Formula & Space group & Case & Method & Remark & Result \\
\hline
adsorbed H2O2 on Ir(111) with preadsorbed O at 9.7 atoms/nm² & - & 1.03 nm² cell & RPBE//rev-vdW-DF2 & the same calculation in rev-vdW-DF2 missed its lab check on clean surfaces; the layer rearranges into a higher form than its reference, and a lower one may exist; the search may have missed a lower arrangement of the layer & adsorption energy ΔE_ads (exothermic negative) 0.32 eV; shift in adsorption energy vs. the clean surface (positive if weaker) 0.39 eV \\
TaN(001)/a-HfO2/TaN(001) MIM structure with 4.8 added oxygen atoms per nm² & - & O atom (bonded to 1 Ta at 2.10 Å and 3 Hf at 2.12 to 2.34 Å; 2.6 Å from the defect's centre; 2.0 Å into the amorphous HfO2 from the electrode's outer plane) at an O vacancy (2.0 Å into the amorphous HfO2 from the electrode's outer plane) in a stack & PBEsol ΔSCF on r2SCAN geometries & atoms' shifts narrowly missed their lab check; one small model of the interface; the stack has a lower, rebuilt form; includes a wider rearrangement of the stack; atoms move off their sites; the shift's zero is unsure by a few tenths of an eV & ΔE_B(O 1s) relative to the mean E_B 3 to 5.5 Å from the metal in amorphous HfO2 without the defect 0.08 eV; O 1s core-level shift in the initial-state approximation, referenced to the average over sites 3–5.5 Å from the metal in defect-free a-HfO2 0.35 eV; final-state relaxation contribution to the O 1s BE shift relative to the average for atoms 3 to 5.5 Å from the metal in pristine amorphous HfO2 -0.27 eV \\
ordered Ga0.75Al0.25P & P-43m, #215 & Ta in an interstitial position, an ordered alloy & r2SCAN with HSE06 band edges & a lower state may be missing; a charge may not be stable; a further charge may be stable & q_max (stable charge states) 4 e \\
ZnInGaO4 & R3m & Ti on Zn's site, ordered model, charge +2, no free-carrier scattering, 1e20 defects/cm³, 300 K, relaxation-time approximation & HSE06 (partly with r2SCAN force constants) + T-matrix and Boltzmann transport & the same calculation in r2SCAN missed its lab check on dopants that give free carriers; the defect's scattering is probably a little low; the real, disordered material conducts heat much less well & phonon mean-free-path threshold below which 50% of heat conduction occurs 190 nm \\
V_Si near the interface of SiO2 on strain-relaxed Si0.75Ge0.25(001) & - & 1.2 Å into the Si0.75Ge0.25 from interface 1, at a site bonded to 1 Ge + 1 O + 2 Si & HSE06 & one site in one model; one charge is only metastable; includes a wider rearrangement of the stack; the carrier is trapped on other atoms nearby; its rebonding leaves an atom further out short of a bond; this method missed its lab check & trap energy E_T − E_V for the +2/+1 transition, with respect to the Si0.75Ge0.25 valence band -1.35 eV; trap level (+2/+1) below E_C of Si0.75Ge0.25 2.35 eV; thermodynamic transition level ε(+2/+1) relative to the valence band maximum of amorphous SiO2 2.81 eV; thermodynamic transition level (+2/+1), energy below the conduction band minimum of amorphous SiO2 4.66 eV \\
niobium metal (Nb) & Im-3m, #229 & interstitial chlorine atom at the 1/2⟨111⟩ edge dislocation, Burgers vector 1/2⟨111⟩, line along ⟨112⟩, glide plane (110), one defect per 8.0 Å of line & PBEsol & - & d_NN(Cl) at the dislocation core 2.36 angstrom; Löwdin atomic charge of Cl at the dislocation core 0.27 e; lowest-energy site to core center distance 1.5 angstrom; excess Voronoi volume of the lowest-energy site, evaluated in the undecorated dislocation core 4.8 % \\
outward boron transport at the (111)-oriented molybdenum surface & - & 1.9 B atoms/nm², from its most stable site up to 2.15 Å deep to that on the surface & RPBE + harmonic transition-state theory on rescaled rev-vdW-DF2 geometries and vibrations & not checked against measurements; a host atom moved far off its site; a whole plane shifted sideways, so it may depend on the slab's size & decadic logarithm of the 200 °C rate coefficient in s⁻¹ -2.9; decadic logarithm of the 300 °C rate coefficient in s⁻¹ -0.2; decadic logarithm of the 400 °C rate coefficient in s⁻¹ 1.7 \\
nickel monoaluminide (NiAl) & Pm-3m, #221 & I bound to the Ni vacancy, I next to 8 Al and 6 Ni & r2SCAN & rough, from a coarse k-mesh & defect relaxation volume 20.0 Å^3 \\
rhombohedral LaAlO3 & R-3c & interstitial N, with the pure elements as reservoirs & HSE06 & a lower state may be missing; not checked against measurements & formation energy (E_F = E_g/2) 5.72 eV; favoured charge state with the Fermi energy at the middle of the band gap -1 e; formation energy at the VBM for charge state +3 0.91 eV; formation energy at the VBM for charge state +2 2.13 eV; formation energy at the VBM for charge state 0 5.79 eV; formation energy at the VBM for charge state -1 8.46 eV \\
4H-SiC & P63mc & Si on C's site next to interstitial O, on the quasi-cubic site of C, net spin 1 μB at charge +3 and 0 μB at charge +2 & r2SCAN & one charge is never the lowest (negative U); one charge would lose its carrier to a band; such energies were too low in their lab check & E_em for electron capture at q = +3 (vertical, if radiative) 2.25 eV; vertical excitation energy from the VBM to the defect level, initial charge state +3 0.35 eV \\
solid-phase FeRu2(CO)12 & - & molecular crystal, space group Aea2, 4 formula units per primitive cell & r2SCAN+rVV10//rev-vdW-DF2 & the same calculation in rev-vdW-DF2 missed its lab check on differences between like compounds & solid-to-gas enthalpy change at 298 K 118.1 kJ mol⁻¹ \\
ScAl & Pm-3m & In migration by the vacancy mechanism, on Al's site, paired with a vacancy of Al & r2SCAN & - & Bader charge on In at the saddle point -1.45 e; magnetic moment of In at the transition state 0 μ_B; saddle-point relaxation volume 15.3 Å^3; d_min(In-Sc) at the TS 2.96 angstrom; d_min(In-Al) at the TS 3.21 angstrom \\
cubic diamond (carbon) & - & substitutional Ag atom, charge +1, spin 1, about C3v symmetry, nucleus: C with 4 C at 1.53 to 1.56 Å, 2.55 Å from the atom with the most spin, mean of 3 alike & HSE06 & - & isotropic HFCC for ¹³C 5.99 MHz; dipolar ¹³C hyperfine coupling constant T (A∥ = a_iso + 2T) -0.56 MHz; Voronoi spin population of the atom 0.016 electrons; atomic s spin population ρ_s (PAW sphere) 0.002 electrons; l = 1 component of the spin population in the atom's PAW sphere 0.010 electrons \\
bare Al(111) & - & ordered monolayer of the amine C12H27N (R-NH2 → RNH2*, R = dodecyl), 4.15 molecules per nm², 2 per cell & r2SCAN+rVV10 on rev-vdW-DF2 geometries & not checked against measurements & WF of the uncoated surface 4.15 eV \\
h-boron nitride & - & B-on-N antisite paired with O incorporated on the N sublattice, at the measured lattice, charge +1, atom: N with 3 B at 1.41 to 1.47 Å, 2.5 Å from the defect & r2SCAN & - & ground-state q_Bader(N) -2.21 e; Δq_Bader(N) relative to the pristine bulk 0.01 e \\
Ga-Zn-O in the amorphous phase (Ga:Zn at. ratio 5:1) & - & Ga atom (bonded to 4 O; 3.29 Å from the defect) at interstitial H (charge -1; as a hydroxyl; nearest metals Ga at 2.5 Å, Zn at 2.6 Å, Ga at 2.7 Å, Zn at 2.8 Å and Ga at 3.0 Å) & HSE06 on r2SCAN geometries & such values missed their lab check; a learned potential made the glass; metals trap two of the electrons & ⁷¹Ga quadrupolar coupling constant C_Q 16.8 MHz \\
In-Zn-O in the amorphous phase (In:Zn at. ratio 1:2) & - & O atom (bonded to 2 In and 1 Zn; to 2 In and 2 Zn without the defect; 3.99 Å from the defect) at an O vacancy (charge +2; the missing O was bonded to 1 In and 3 Zn; nearest metals Zn at 1.9 Å, Zn at 2.3 Å, In at 2.3 Å, Zn at 2.6 Å and Zn at 2.9 Å) & r2SCAN & such values missed their lab check; a learned potential made the glass & ¹⁷O quadrupole coupling constant (C_Q) 3.60 MHz; η (EFG) 0.35 \\
polar orthorhombic (Pca21) HfO2 with Y on 6.25% of the cation sites and Nb on 6.25% of the cation sites & - & (001) film at 0% biaxial strain, one quasi-random Hf28Y2Nb2O64 cell, lowest unconstrained path found for polarization reversal in 32 formula units & r2SCAN & not checked against measurements & polarization switching barrier 40.7 meV per formula unit \\
α-cristobalite SiO2(101) surface with 4.9 single silanol groups per nm² & - & Ga atom (in C2H6GaN; bonded to N, and to 2 O of the surface) of the adsorbed product of the step O-Ga(NMe2)2* + H → O-Ga(NMe2)* + HNMe2 (earlier: Ga(NMe2)3 monomer binds at O-H and loses NMe2 as HNMe2), coverage 0.61 per nm² & r2SCAN on r2SCAN+rVV10 geometries & the product may have lower forms & Bader atomic charge q(Ga) in the electronic ground state 1.18 e; final-state partial charge on Ga from Bader analysis, including the charge of the core hole 1.53 e; Ga local magnetic moment (spin part, ground state) 0.32 μ_B; spin magnetic moment localised on the gallium site with the core-level vacancy present 0.18 μ_B; adsorbate Bader electron gain in the core-hole state (overstates charge transfer) 0.28 \\
O3 adsorbed on Ru(0001) precovered with 1.3 hfac per nm² & - & 1.59 nm² cell, hfac: hexafluoroacetylacetonate & RPBE//rev-vdW-DF2 & the same calculation in rev-vdW-DF2 missed its lab check on clean surfaces; an adsorbed state may be short-lived; only a state on top of the layer, and a chemisorbed one may have been missed; it may split as it lands & adsorption energy ΔE_ads (exothermic negative) 0.04 eV \\
metallic rhodium (Rh) & Fm-3m, #225 & Bi solute substituting for Rh at the edge dislocation with Burgers vector 1/2⟨110⟩, Burgers vector 1/2⟨110⟩, line along ⟨112⟩, glide plane (111), one defect per 9.3 Å of line & PBEsol & the same calculation in r2SCAN missed its lab check in other metals & binding energy to the dislocation (positive = attractive) 1.06 eV \\
β-Si3N4(0001) covered with NH2 (6.0 nm⁻²) and NH (6.0 nm⁻²) & - & band of the antisymmetric Si-Cl stretch of Cl bonded to Si (one mode per cell) at the reacting site after the step N-H* + SiHCl3 → N-SiHCl2* + HCl, 1.5 nm² cell & r2SCAN+rVV10 & the product may have lower forms; less sure, as it couples to atoms that were held & portion of the band attributable to the stated motion 69 % \\
Fe & Im-3m & in shear on (112) along [11-1], other stresses relaxed & r2SCAN & functionals differ widely for this metal & shear component of the Cauchy stress at an imposed shear strain of 1.4% 0.69 GPa; shear component of the Cauchy stress at an imposed shear strain of 3.5% 1.61 GPa; shear component of the Cauchy stress at an imposed shear strain of 7% 2.55 GPa; shear component of the Cauchy stress at an imposed shear strain of 10.5% 4.81 GPa; shear component of the Cauchy stress at an imposed shear strain of 14% 7.29 GPa; shear component of the Cauchy stress at an imposed shear strain of 17.5% 9.57 GPa \\
β-gallia & - & In incorporated on the Ga sublattice paired with Li incorporated on the Ga sublattice, charge -1, spin 1/2, on the Ga site with 4 O at a mean 1.84 Å and the Ga site with 6 O at a mean 2.00 Å, about C1 symmetry, nucleus: Ga with 6 O at 1.92 to 2.07 Å, 1.98 Å from the atom with the most spin & DD-PBE0 on HSE06 geometries & the isotropic part lacks core polarization & isotropic hf interaction constant a of ⁶⁹Ga -70.8 MHz; b(⁶⁹Ga) (axial hf term, A∥ = a + 2b) -0.76 MHz \\